Relaxed structures from a DFT study of an Al vacancy near the interface of Al2O3 on Al0.25Ga0.75N(0001)

They can include metastable forms and reference structures, such as a clean host or a free molecule. Learned potentials proposed many of the starting structures, and made any amorphous part.

A periodic cell (Al141Ga112H8N150O158, charge -1, net moment 2 μB), relaxed in HSE06:
569
Lattice="11.037 11.47 0 -11.92 11.47 0 -0.3357 -0.4538 23.5157" pbc="T T T"
N -8.431 12.363 0.023
N 3.058 12.368 0.01
N -6.339 14.651 0.044
N 2.533 4.002 0.124
N -0.516 4.802 0.125
N -3.616 5.509 0.094
N 0.813 10.103 0.062
N 5.143 14.668 0.055
N 2.093 15.482 0.117
N -0.973 16.28 0.101
N -4.08 16.969 0.071
N 0.355 21.572 0.07
N 0.357 1.688 0.212
N 4.712 6.291 0.205
N -4.55 8.609 0.2
N 6.919 8.597 0.19
N -0.08 13.164 0.193
N -3.196 13.874 0.151
N 8.293 13.878 0.177
N 4.28 17.781 0.204
N 1.741 7.087 0.285
N -1.424 7.858 0.336
N -7.53 9.346 0.264
N 3.95 9.334 0.255
N -2.356 10.937 0.319
N 9.109 10.931 0.335
N -5.384 11.64 0.324
N 6.096 11.643 0.323
N 1.295 18.564 0.283
N -1.888 19.325 0.336
Al -6.747 12.932 0.731
Al 4.735 12.94 0.727
Ga -9.737 13.652 0.731
Ga 1.747 13.663 0.712
Ga -1.441 14.491 0.737
Ga -4.57 15.193 0.687
Ga 6.919 15.201 0.701
Ga -0.994 3.015 0.765
Ga 1.23 5.258 0.809
Ga -1.89 6.012 0.819
Ga -4.935 6.777 0.785
Al 3.491 7.577 0.846
Ga -8.917 10.631 0.764
Ga 2.574 10.637 0.753
Ga -0.517 11.352 0.8
Ga -7.597 15.934 0.767
Ga 3.877 15.958 0.763
Ga 0.776 16.734 0.792
Ga -2.349 17.476 0.803
Ga -5.38 18.236 0.779
Al 3.047 19.055 0.845
Ga -0.968 22.815 0.814
Ga 0.366 8.365 0.853
Ga -2.805 9.108 0.896
Ga 8.663 9.102 0.904
Al -5.813 9.844 0.87
Al 5.666 9.843 0.86
Al -3.636 12.195 0.878
Al 7.842 12.197 0.89
Ga -0.089 19.829 0.851
N -0.965 2.971 2.717
N 4.311 4.485 2.727
N -4.959 6.8 2.74
N 6.519 6.796 2.734
N 3.397 7.558 2.732
N 5.657 9.891 2.746
N -8.936 10.669 2.726
N 2.55 10.67 2.715
N -0.534 11.372 2.744
N -6.756 12.862 2.677
N 4.727 12.868 2.667
N -9.772 13.637 2.707
N 1.708 13.641 2.688
N -1.411 14.442 2.694
N -4.528 15.194 2.688
N 6.954 15.198 2.695
N 3.869 15.965 2.722
N 0.79 16.774 2.749
N 2.952 19.033 2.733
N 1.238 5.298 2.76
N -1.866 6.013 2.771
N 0.393 8.308 2.793
N -2.758 9.092 2.813
N 8.719 9.092 2.819
N -5.825 9.891 2.754
N 10.941 11.371 2.758
N -3.685 12.152 2.757
N 7.797 12.155 2.765
N -2.315 17.484 2.76
N -0.055 19.779 2.793
Ga 2.546 3.971 3.347
Ga 4.752 6.277 3.346
Ga -7.619 9.365 3.348
Ga 3.865 9.366 3.338
Al -5.424 11.651 3.339
Al 6.057 11.656 3.332
Al -8.484 12.397 3.341
Al 2.997 12.405 3.325
Ga -0.08 13.172 3.34
Ga -3.188 13.945 3.346
Ga -6.286 14.659 3.32
Ga 5.19 14.667 3.317
Ga 2.102 15.448 3.334
Ga 0.36 1.696 3.362
Ga -0.531 4.746 3.388
Ga -3.651 5.504 3.359
Al 1.679 7.039 3.365
Ga -1.415 7.807 3.377
Ga -4.531 8.579 3.405
Ga 6.949 8.575 3.4
Ga 0.807 10.118 3.388
Ga -2.321 10.89 3.385
Ga 9.157 10.89 3.399
Ga 8.289 13.946 3.359
Ga -0.976 16.217 3.372
Ga -4.092 16.97 3.354
Ga 4.305 17.755 3.351
Al 1.234 18.514 3.368
Ga -1.857 19.275 3.38
Ga 0.36 21.584 3.401
N -5.409 11.637 5.24
N 6.078 11.645 5.228
N 2.957 12.361 5.237
N 0.305 1.714 5.32
N -2.703 2.469 5.317
N 2.538 3.964 5.3
N -0.558 4.696 5.346
N -3.676 5.534 5.311
N -6.694 6.306 5.307
N 4.793 6.298 5.302
N 1.658 7.016 5.258
N -1.457 7.826 5.326
N 6.988 8.549 5.349
N -7.649 9.379 5.298
N 3.838 9.375 5.29
N -10.661 10.119 5.347
N 0.819 10.117 5.334
N -2.32 10.828 5.335
N -8.524 12.357 5.26
N -0.139 13.186 5.294
N -3.146 13.936 5.306
N -6.282 14.671 5.279
N 5.195 14.676 5.271
N 2.093 15.438 5.284
N -1.002 16.168 5.331
N -4.115 17.004 5.309
N 1.213 18.498 5.265
N -1.89 19.299 5.332
N -4.501 8.552 5.355
N 9.165 10.832 5.351
Ga 2.089 2.18 5.949
Ga 4.314 4.492 5.889
Ga -1.886 6.013 5.923
Al -4.959 6.793 5.908
Al 6.526 6.795 5.906
Ga -8.062 7.572 5.91
Ga 3.422 7.56 5.886
Ga 0.338 8.306 5.908
Al -2.756 9.073 5.925
Al 8.731 9.076 5.929
Ga -5.859 9.856 5.917
Ga 5.64 9.865 5.889
Al -8.935 10.619 5.93
Al 2.55 10.629 5.9
Ga -0.546 11.385 5.933
Ga -3.646 12.141 5.919
Ga 7.836 12.145 5.93
Ga -6.752 12.886 5.902
Ga 4.727 12.89 5.894
Ga 1.648 13.653 5.937
Al -1.424 14.42 5.936
Ga -4.511 15.193 5.913
Ga 6.961 15.193 5.919
Ga 3.868 15.964 5.886
Ga 0.773 16.715 5.941
Ga -2.32 17.487 5.918
Ga -0.099 19.786 5.938
Ga -0.096 -0.091 5.967
Al -0.985 2.948 5.954
Ga 1.215 5.239 5.951
N 4.263 4.474 7.831
N -4.959 6.786 7.792
N 6.526 6.794 7.796
N 3.421 7.586 7.832
N 0.336 8.276 7.849
N -2.742 9.077 7.82
N 8.75 9.086 7.825
N 5.598 9.868 7.829
N -8.92 10.588 7.831
N 2.57 10.589 7.802
N 4.715 12.893 7.83
N -1.437 14.362 7.846
N 3.815 15.944 7.821
N -0.065 -0.063 7.924
N 2.049 2.21 7.926
N -0.993 2.891 7.866
N -4.054 3.684 7.867
N 1.241 5.204 7.929
N -1.877 5.99 7.864
N -8.066 7.607 7.856
N -5.911 9.855 7.866
N -0.52 11.402 7.884
N -3.653 12.158 7.877
N 7.835 12.165 7.889
N -6.769 12.896 7.853
N 1.598 13.678 7.898
N -4.491 15.156 7.866
N 0.794 16.686 7.91
N -2.31 17.469 7.86
N -0.101 19.772 7.886
Ga -6.744 6.281 8.402
Ga 4.751 6.279 8.405
Ga -4.537 8.592 8.439
Ga 6.958 8.609 8.432
Al 3.864 9.351 8.368
Ga 0.815 10.076 8.428
Ga -6.298 14.684 8.436
Ga 5.169 14.677 8.442
Al 0.318 1.676 8.548
Al -2.748 2.44 8.472
Al 2.564 3.949 8.479
Ga -0.587 4.702 8.511
Ga -3.659 5.5 8.475
Ga 1.671 7.032 8.494
Ga -1.434 7.772 8.492
Al -7.64 9.347 8.484
Ga -10.679 10.078 8.541
Ga -2.302 10.864 8.482
Ga 9.185 10.875 8.499
Ga -5.433 11.637 8.506
Ga 6.045 11.655 8.506
Ga -8.533 12.371 8.512
Al -0.124 13.139 8.513
Al -3.181 13.9 8.453
Al 2.111 15.421 8.467
Ga -1.018 16.174 8.502
Ga -4.083 16.978 8.466
Ga 1.228 18.504 8.517
Ga -1.867 19.248 8.506
Ga 2.953 12.376 8.553
N 4.072 9.173 10.227
N 4.771 6.235 10.327
N -6.744 6.264 10.306
N 0.575 9.905 10.332
N -3.16 13.913 10.337
N -2.723 2.463 10.358
N 2.646 3.952 10.392
N -3.695 5.512 10.423
N -1.452 7.721 10.44
N -4.571 8.662 10.371
N 6.949 8.681 10.37
N -7.653 9.37 10.383
N -2.313 10.849 10.431
N 9.207 10.872 10.444
N 2.944 12.439 10.439
N -6.318 14.708 10.372
N 5.155 14.723 10.366
N 2.17 15.456 10.364
N -4.114 16.986 10.415
N 0.289 1.671 10.501
N -0.621 4.679 10.486
N 1.683 6.99 10.478
N -10.643 10.03 10.505
N -5.48 11.641 10.472
N 6.012 11.67 10.474
N -8.563 12.338 10.48
N -0.174 13.113 10.461
N -1.06 16.147 10.473
N 1.228 18.482 10.486
N -1.864 19.211 10.453
Ga 1.219 5.158 10.897
Ga 6.502 6.848 10.95
Ga -4.519 15.164 10.915
Ga 0.777 16.654 10.908
Ga -4.116 3.697 10.957
Al 4.383 4.522 10.98
Ga -5.026 6.826 10.955
Ga -8.007 7.54 11.04
Ga 3.476 7.514 10.99
Ga -2.769 9.068 10.99
Ga 8.756 9.093 10.999
Al -5.915 9.866 10.999
Al 5.631 9.912 10.998
Ga -6.808 12.956 11.03
Ga 4.629 12.977 11.045
Ga 1.638 13.662 10.997
Al -1.474 14.378 11.029
Al 3.913 16.009 10.954
Ga 2.075 2.201 11.069
Al -1.044 2.913 11.056
Al -8.939 10.575 11.117
Ga -0.543 11.269 11.12
Ga -3.663 12.134 11.057
Ga 7.83 12.15 11.059
Ga -1.979 5.98 11.18
Ga 0.3 8.168 11.158
Ga -11.991 11.272 11.184
Ga -2.386 17.462 11.178
Ga -0.11 19.709 11.159
H -3.602 12.157 12.6
H 7.886 12.152 12.601
O 1.152 4.929 12.727
O -4.973 7.3 12.719
O 6.599 7.327 12.716
O -6.204 9.856 12.734
O 5.293 9.868 12.727
O -4.575 14.814 12.748
O -7.175 16.204 12.739
O 4.311 16.222 12.656
O 0.69 16.439 12.741
O -7.669 7.343 12.838
O 3.865 7.435 12.788
O -2.499 8.862 12.81
O -0.277 10.455 12.842
O -7.186 13.482 12.847
O 6.839 14.819 12.79
O -2.862 20.426 12.823
O -1.103 2.945 12.887
O -8.908 10.795 12.911
O 4.241 13.51 12.929
O 1.395 13.829 12.909
O -1.512 14.426 12.854
O 1.87 2.387 12.994
O -2.523 6.077 13.017
O 0.195 7.762 13.028
O -2.914 17.58 13.012
O -0.701 22.193 12.988
O -0.216 19.339 13.056
O 2.595 11.222 13.446
Al -3.441 7.575 13.549
Al -6.216 14.836 13.624
Al 0.119 14.954 13.626
Al -3.761 19.106 13.56
Al 0.495 3.504 13.674
Al -6.276 8.221 13.706
Al 5.324 8.222 13.705
Al 5.144 14.926 13.693
Al -2.777 2.838 13.765
Al 3.994 5.98 13.809
Al 0.831 6.301 13.797
Al -7.331 10.728 13.841
Al 2.729 13.036 13.77
Al -3.139 14.324 13.752
Al 0.406 17.836 13.805
Al -1.029 9.012 13.939
Al 4.235 10.659 13.893
Al -8.594 13.621 13.99
Al 3.578 17.293 13.968
Al -1.357 20.659 13.958
Al 0.94 10.874 14.055
Al -10.36 11.161 14.183
O -0.393 5.315 14.597
O 2.41 6.131 14.649
O 8.174 12.742 14.643
O -4.522 8.547 14.746
O 6.953 8.539 14.747
O -3.203 12.764 14.652
O -0.814 16.894 14.657
O 1.926 17.649 14.721
Al -2.166 5.688 14.801
O -6.371 11.869 14.81
O 0.01 12.156 14.812
O -7.769 15.006 14.84
Al -2.582 17.193 14.818
O 5.109 6.727 14.917
O 4.277 9.245 14.898
O -7.286 9.318 14.882
O 4.915 11.921 14.896
O 3.924 15.677 14.925
O 0.413 0.813 15.049
O -6.398 6.845 14.962
O -1.863 7.588 14.99
O -8.82 12.155 15.005
O -2.887 15.438 15.044
O -2.352 19.098 15
O -2.497 3.941 15.067
O 0.691 9.484 15.105
O -2.009 10.185 15.069
O 9.45 10.212 15.11
O -5.224 14.377 15.084
O 6.176 14.381 15.146
O 0.282 21.138 15.127
Al -1.721 11.911 15.249
Al 9.688 11.934 15.249
O 0.855 3.348 15.406
Al -4.865 12.551 15.428
O 0.361 14.792 15.368
O -3.958 5.875 15.505
Al 6.502 12.573 15.459
O 2.423 12.77 15.489
O -4.4 17.314 15.533
Al -3.475 9.532 15.806
Al 7.99 9.536 15.829
Al 6.511 7.225 16.019
Al -4.984 7.251 16.022
Al -4.001 4.16 16.207
Al -4.389 15.593 16.187
Al -0.118 4.746 16.332
Al 0.568 13.2 16.273
Al -0.539 16.2 16.331
Al 2.377 6.344 16.415
O -4.2 11.001 16.377
O 7.19 10.987 16.374
Al -7.386 12.218 16.359
Al 3.962 12.419 16.475
Al 1.86 17.87 16.47
Al 0.539 1.932 16.554
Al -7.459 9.033 16.572
Al 4.032 9.069 16.605
Al -7.548 15.326 16.586
O 2.535 8.094 16.734
O -1.315 12.761 16.697
Al 3.975 15.581 16.663
O -1.183 1.304 16.767
O -1.732 5.687 16.819
O 0.747 6.163 16.835
O -8.994 8.144 16.764
Al 0.978 9.039 16.78
Al 0.529 20.623 16.784
Al -1.843 7.466 16.925
O -2.218 17.184 16.858
Al -2.285 18.958 16.947
O -3.489 8.18 16.973
O -5.745 12.797 17.033
O 0.262 17.616 16.953
O -3.951 19.655 16.988
O 5.687 12.809 17.085
O -8.085 13.733 17.134
O 5.307 7.949 17.227
O -5.972 15.878 17.235
O 3.278 5.106 17.289
O -6.168 7.977 17.257
O -0.686 8.773 17.316
O -7.511 10.67 17.314
O 3.918 10.718 17.314
O 3.523 14.008 17.3
O 5.562 16.048 17.346
O -1.129 20.286 17.301
O 2.838 16.75 17.412
O -0.205 3.42 17.555
O -0.654 15.009 17.618
O -3.38 15.102 17.643
O -2.989 3.716 17.691
Al -2.104 13.85 17.834
Al 6.711 11.735 17.92
Al -4.696 11.766 17.908
O 1.186 12.776 17.942
Al -1.884 2.387 17.952
O -10.419 12.812 18.002
O 1.562 9.791 18.35
O -9.918 9.84 18.371
O -3.294 12.549 18.503
Al -2.822 16.63 18.545
Al -2.384 5.244 18.581
O 8.042 12.556 18.628
Al -8.652 13.712 18.807
O -1.748 7.09 18.865
Al 5.067 7.587 18.948
Al 2.938 13.805 18.937
O -2.167 18.664 18.892
Al -6.409 7.615 18.974
Al -1.178 9.238 18.983
Al -6.026 16.015 19.05
Al -1.649 20.676 18.991
O -5.54 10.749 19.091
O 5.904 10.689 19.089
Al -10.411 11.404 19.113
Al 1.112 11.408 19.066
O 2.107 3.595 19.218
Al 2.93 5.221 19.244
O -2.769 10.02 19.248
O 8.678 10.029 19.231
Al -7.37 10.604 19.217
Al 4.092 10.589 19.22
O -0.6 10.936 19.18
Al 5.493 16.076 19.162
O -1.084 22.406 19.194
Al 0.277 3.355 19.336
O 4.651 5.923 19.302
O 1.687 6.566 19.349
O 3.744 8.743 19.253
O -7.731 8.769 19.287
Al -0.142 14.877 19.336
O 1.7 15.101 19.284
Al 2.478 16.763 19.291
O -6.81 5.965 19.425
O 1.233 18.084 19.411
O -0.943 2.07 19.48
O -0.816 4.839 19.516
Al 1.947 8.372 19.525
Al -2.025 11.899 19.549
O -8.521 12.014 19.476
O 3.01 12.038 19.501
O -1.288 13.533 19.463
O -7.137 14.672 19.531
Al 1.504 19.884 19.542
O -3.894 5.139 19.647
Al 9.39 11.863 19.568
O -1.309 16.345 19.595
O -4.38 16.569 19.561
Al -0.182 6.575 19.702
Al -4.355 9.63 19.737
Al 7.109 9.598 19.733
O 4.426 14.71 19.657
Al -0.63 18.087 19.717
O -4.975 8.043 19.826
O 6.49 8.009 19.819
O 0.119 8.427 19.959
O -0.31 19.953 19.987
O 1.169 11.127 21.002
O -10.34 11.153 21.029
O 0.55 3.514 21.225
O 3.041 5.044 21.176
O 3.991 10.526 21.195
O -7.478 10.566 21.201
O -5.204 13.482 21.211
O 0.105 15.02 21.232
O 2.598 16.553 21.214
O 2.051 8.586 21.343
O -2.63 12.022 21.267
O 8.845 12.005 21.3
O 6.285 13.466 21.28
O -9.419 8.633 21.363
O -8.507 13.683 21.439
O 2.966 13.693 21.433
Al -6.695 14.329 21.415
O -6.129 16.155 21.419
O -2.529 3.769 21.511
O -0.66 6.293 21.468
O -4.241 9.704 21.509
O 7.225 9.674 21.504
Al 2.757 11.86 21.535
Al 4.816 14.35 21.485
O -2.995 15.244 21.485
O 5.389 16.189 21.473
Al -4.331 16.515 21.509
O -1.086 17.808 21.491
Al -3.857 5.07 21.562
O -3.45 6.874 21.637
O -6.643 7.604 21.625
O 4.816 7.558 21.601
O -1.441 9.215 21.633
Al 0.487 9.535 21.624
Al -8.737 11.86 21.552
O -3.907 18.311 21.61
O -1.913 20.681 21.639
Al 0.028 21.007 21.631
Al -0.874 4.466 21.719
Al 1.799 15.051 21.741
Al -1.333 15.969 21.674
Al 2.242 3.557 21.755
Al -4.846 8.02 21.771
Al 6.619 7.99 21.761
Al -3.59 13.522 21.771
Al 7.904 13.516 21.8
Al 4.044 17.321 21.839
Al 4.465 5.813 21.853
Al 3.669 8.925 21.905
Al -7.799 8.958 21.912
Al -1.836 7.478 22.025
Al -2.721 10.418 22.011
Al 8.734 10.403 22.03
Al -2.302 18.947 22.025
H 0.015 1.213 22.709
H -0.421 12.693 22.69
H 1.372 6.655 22.782
H -5.694 11.162 22.816
H 5.793 11.171 22.815
H 0.927 18.135 22.78
